Formula; System; Theory; Remark; Core-electron binding-energy shift of C 1s relative to C bonded to H and 2 C in aniline vapour, averaged over 5 such atoms [eV]; Initial-state part of the C 1s shift (relative to C bonded to H and 2 C in gaseous aniline, a mean over 5 such atoms) [eV]; Final-state (screening) part of the C 1s shift (relative to C bonded to H and 2 C in gaseous aniline, a mean over 5 such atoms) [eV]
fluorinated (1̄11) facet of m-HfO₂ (θ_F = 18.3 nm⁻²); "C atom (bonded to H and 2 C; one of 5 alike) of intact adsorbed aniline, coverage 0.76 × 10¹⁴ cm⁻²"; r2SCAN ΔSCF on r2SCAN+rVV10 geometries; "not checked against measurements; the surface is metastable, as it has a lower form; a bond of the surface opens"; 0.85; 1.83; -0.98